crystal & space group & system & method & remark & E$_{surf}$ [J/m2] & measured \\
\hline
fcc platinum(001) & - & film thickness 7.8 Å & PET-OMat-S (machine-learned potential) & - & 1.89 & Pt (Fm-3m): mean surface energy = 2.28 J/m² (solid at melting point) \\
ordered HgS$_{0.5}$Se$_{0.5}$(11-20) & P3m1 & film thickness 6.4 Å & DFT-LDA & doubtful: it includes the strain energy of another functional's geometry & 0.29 & - \\